Zn<sub>4</sub>AgPd<sub>5</sub> (space group P4/mmm), (110) face, 8.2 Å thin film; AM05; theoretical energy band gap: 0.00 eV
Rh<sub>6</sub>VTi<sub>5</sub> (space group Immm), (001) face, 6.0 Å thin film; GGA-PBEsol; theoretical energy band gap: 0.00 eV
Rh<sub>3</sub>MoTi<sub>4</sub> (space group P4/mmm); TM; theoretical energy band gap: 0.00 eV
orthorhombic niobium tungsten titanium oxide Nb₂WTiO₈ (space group Cmmm, #65), (010)-oriented surface, 6.9 Å film; r²SCAN; theoretical energy band gap: 0.00 eV
ZnAuTi<sub>4</sub>C<sub>2</sub> (space group P-6m2), (11-20) face, 7.6 Å thin film; r²SCAN; theoretical energy band gap: 0.00 eV
Ca3Pd2Au, (110) film, about 7 Å thick, with Ag for the outermost Au; HSE; theoretical energy band gap: 0.00 eV
Sn<sub>3</sub>Pd<sub>4</sub>Mg<sub>2</sub>, (001) film, t<sub>film</sub> ≈ 9 Å, surface ∥ parent {0001}_hex, Si replacing the outermost Sn; GGA-PBEsol; theoretical energy band gap: 0.00 eV
InGa3Al2P6 (space group C2); r²SCAN; theoretical energy band gap: 1.87 eV
Tl<sub>2</sub>Se<sub>5</sub> (space group C2/m), (010) face, 12.3 Å thin film; r²SCAN; theoretical energy band gap: 0.60 eV
W2Si3C5 (space group Imm2); OFR2; theoretical energy band gap: 0.00 eV
Ag<sub>4</sub>ScY (space group Cmmm), (100) face, 5.1 Å thin film; HSE; theoretical energy band gap: 0.00 eV
Cu<sub>2</sub>Au (space group I4<sub>1</sub>/amd), (001) face, 11.5 Å thin film; HSE; theoretical energy band gap: 0.00 eV
Ru<sub>5</sub>Y<sub>6</sub>Mg (space group Immm), (001) face, 7.2 Å thin film; HSE; theoretical energy band gap: 0.00 eV
Mo<sub>5</sub>Nb (space group C2/m), (010) face, 4.5 Å thin film; r²SCAN; theoretical energy band gap: 0.00 eV
MgAgZn2 (space group I-4m2), (100) surface, 4.1 Å film; GGA-PBEsol; theoretical energy band gap: 0.00 eV
Bi<sub>2</sub>Sb<sub>2</sub>Te<sub>3</sub> (space group R-3m), (11-20) face, 10.9 Å thin film; rSCAN; theoretical energy band gap: 0.00 eV
Al<sub>7</sub>Ag<sub>2</sub>Ca<sub>3</sub> (space group R-3m); N12-SX; theoretical energy band gap: 0.00 eV
SnZnCu<sub>2</sub>SeTe<sub>3</sub> (space group Cm); r²SCAN; theoretical energy band gap: 0.00 eV
AuCu2Zn, (100) film, about 8 Å thick, with Hg for the outermost Au; HSE; theoretical energy band gap: 0.00 eV
Bi<sub>2</sub>ScSeS<sub>3</sub>Cl (space group Cm); HSE; theoretical energy band gap: 2.35 eV
VTiTa<sub>3</sub>C<sub>5</sub> (space group I4mm), (110) face, 4.4 Å thin film; HSE; theoretical energy band gap: 0.00 eV
AgNO<sub>3</sub> (silver(I) nitrate) (space group P2<sub>1</sub>2<sub>1</sub>2), (001) face, 20.4 Å thin film; DFT-LDA; theoretical energy band gap: 1.99 eV
LaH2I (space group P-3m1), sheet, 2 layers; PBEsol+D3; theoretical energy band gap: 1.90 eV
BiZrHf (space group I4mm), (110) face, 5.3 Å thin film; TM; theoretical energy band gap: 0.00 eV